First-principles data

compound	symmetry	system	functional	remark	result
C18H12Br4	No. 2	-	rVV10	doubtful	mh* (harmonic average over directions) 0.487 m₀
V5Co	No. 65	(001) plane strained biaxially by +1.5%, remaining dimensions unchanged	PBEsol	-	density of electronic states g(E) within roughly 0.2 eV on either side of the Fermi level 0.973 states/eV per atom; ΔE vs. the undeformed cell 7.514 meV atom⁻¹; mean in-plane stress (negative in compression) 6.574 GPa
PdCrO4	No. 65	↑↑↓	AM05	-	net magnetic moment μ 0.1 μ_B/atom
Mn2GeSe4	No. 121	-	HLE16	-	largest local spin magnetic moment μ_spin 4.443 μB
CsKMgPb	Amm2	-	PET-OMAD-S (machine-learned potential)	-	bulk modulus B0 10 GPa
YPt7	No. 225	-	MVS	doubtful	density of electronic states g(E) within roughly 0.2 eV on either side of the Fermi level 0.905 states/eV per atom
TaRuFeAl	No. 216	-	HSE06	-	computed band-gap energy 1.2 eV
TlNaZn3O4	No. 8	-	PBEsol	-	conduction-band effective mass 0.80 m₀